the gas-phase ion-pair formation e⁻ + SnH3(iPr) → SnH3⁻ + iPr⁺ + e⁻ by ωB97M-V//ωB97X-D3(BJ) (remark: not checked against measurements) → thermochemical threshold energy at 0 K 7.94 eV
dissociative electron attachment to gas-phase FeI yielding I⁻ and Fe by B2GP-PLYP-D3(BJ)//ωB97X-D3(BJ) (remark: not checked against measurements; a ground state's spin is unsure) → thermochemical threshold energy at 0 K -0.80 eV
gas-phase dissociative ionization e⁻ + GeMe3(StBu) → GeMe3⁺ + StBu + 2 e⁻ by B2GP-PLYP-D3(BJ)//ωB97X-D3(BJ) (remark: not checked against measurements) → thermochemical threshold energy at 0 K 9.67 eV
gas-phase dissociative ionization e⁻ + EtCOOH → CH3CH2CO⁺ + OH + 2 e⁻, parent molecule: propionic acid by CCSD(T)//ωB97X-D3(BJ) → thermochemical threshold energy at 0 K 11.38 eV
gas-phase reaction e + ScOBr → ScBr + O⁺ + 2e by CCSD(T)//ωB97X-D3(BJ) (remark: not checked against measurements; a large triples correction; a ground state's spin is unsure) → thermochemical threshold energy at 0 K 20.84 eV
the gas-phase dissociative electron attachment e⁻ + SiClBr3 → SiClBr2 + Br⁻ by PBE0-D3(BJ)//ωB97X-D3(BJ) (remark: not checked against measurements) → thermochemical threshold energy at 0 K 0.47 eV
reaction SbClBr(g) + e⁻ → SbBr⁺(g) + Cl(g) + 2e⁻ by B2GP-PLYP-D3(BJ)//ωB97X-D3(BJ) (remark: not checked against measurements) → thermochemical threshold energy at 0 K 11.32 eV
gas-phase dissociative ionization e⁻ + GeCl(OMe) → Ge(OMe)⁺ + Cl + 2 e⁻ by ωB97M-V//ωB97X-D3(BJ) (remark: not checked against measurements) → thermochemical threshold energy at 0 K 10.73 eV
OH⁻ formation from gaseous CrO₂(OH)₂ by electron-induced ion-pair dissociation, leaving CrO₂(OH)⁺ by CCSD(T)//ωB97X-D3(BJ) (remark: not checked against measurements; some of this molecule's thresholds have a large triples correction) → thermochemical threshold energy at 0 K 11.88 eV
dissociative electron attachment to gas-phase AlH₃(OH₂) giving AlH₂(OH₂)⁻ (a weakly bound complex of fragments) + H by r²SCAN-D4//ωB97X-D3(BJ) (remark: not checked against measurements) → thermochemical threshold energy at 0 K 2.78 eV
gas-phase dissociative ionization e⁻ + GeCl2(NHMe2) → GeCl2⁺ + HNMe2 + 2 e⁻ by r²SCAN-D4//ωB97X-D3(BJ) (remark: not checked against measurements) → thermochemical threshold energy at 0 K 11.18 eV
gas-phase ion-pair formation e⁻ + GaMe2(PH3) → GaMe2⁻ + PH3⁺ + e⁻ by B2GP-PLYP-D3(BJ)//ωB97X-D3(BJ) (remark: not checked against measurements) → thermochemical threshold energy at 0 K 9.06 eV
gas-phase dissociative ionization e⁻ + Ti(NHMe)(OMe)3 → Ti(OMe)3⁺ + NHMe + 2 e⁻ by B2GP-PLYP-D3(BJ)//ωB97X-D3(BJ) (remark: not checked against measurements) → thermochemical threshold energy at 0 K 9.71 eV
gas-phase dissociative electron attachment e⁻ + RhCp(NMe3) → RhCp⁻ + NMe3 by B2GP-PLYP-D3(BJ)//ωB97X-D3(BJ) (remark: not checked against measurements) → thermochemical threshold energy at 0 K 0.64 eV
loss of H⁻ from SiHFI₂ on gas-phase electron attachment to leave neutral SiFI₂ by ωB97M-V//ωB97X-D3(BJ) (remark: not checked against measurements) → thermochemical threshold energy at 0 K 2.98 eV
gas-phase dissociative ionization e⁻ + HfCl2(NEt2) → HfCl2 + NEt2⁺ (rearranged) + 2 e⁻ by B2GP-PLYP-D3(BJ)//ωB97X-D3(BJ) (remark: not checked against measurements; spin-contaminated) → thermochemical threshold energy at 0 K 9.28 eV
the gas-phase dissociative electron attachment e⁻ + MoO2(Me-amd)2 → MoO(Me-amd)2 + O⁻, Me-amd: N,N'-dimethylacetamidinato by r²SCAN-D4//ωB97X-D3(BJ) (remark: not checked against measurements) → thermochemical threshold energy at 0 K 4.04 eV
gas-phase dissociative ionization e⁻ + GaMe2(CH2tBu) → GaMe(CH2tBu)⁺ + CH3 + 2 e⁻ by B2GP-PLYP-D3(BJ)//ωB97X-D3(BJ) (remark: not checked against measurements) → thermochemical threshold energy at 0 K 8.72 eV
gas-phase ion-pair formation e⁻ + MoCpCl(CO)3 → MoCpCl(CO)2⁻ + CO⁺ + e⁻ by r²SCAN-D4//ωB97X-D3(BJ) (remark: not checked against measurements) → thermochemical threshold energy at 0 K 12.96 eV
the gas-phase dissociative electron attachment e⁻ + AlMePh → AlMe + Ph⁻ by B2GP-PLYP-D3(BJ)//ωB97X-D3(BJ) (remark: not checked against measurements) → thermochemical threshold energy at 0 K 1.36 eV
gas-phase dissociative electron attachment e⁻ + Al(allyl)Me2 → AlMe2 + allyl⁻ by r²SCAN-D4//ωB97X-D3(BJ) (remark: not checked against measurements) → thermochemical threshold energy at 0 K 2.34 eV
the gas-phase dissociative ionization e⁻ + mmp → CH3OCH2C(O)CH3 + CH3⁺ + 2 e⁻, parent molecule: 1-methoxy-2-methyl-2-propoxyl radical by ωB97M-V//ωB97X-D3(BJ) (remark: not checked against measurements) → thermochemical threshold energy at 0 K 9.97 eV
reaction SiFCl(g) + e⁻ → SiCl⁺(g) + F(g) + 2e⁻ by CCSD(T)//ωB97X-D3(BJ) (remark: not checked against measurements) → thermochemical threshold energy at 0 K 13.64 eV
OH⁻ formation from gaseous MgH(OH) by electron-induced ion-pair dissociation, leaving MgH⁺ by r²SCAN-D4//ωB97X-D3(BJ) (remark: not checked against measurements) → thermochemical threshold energy at 0 K 10.02 eV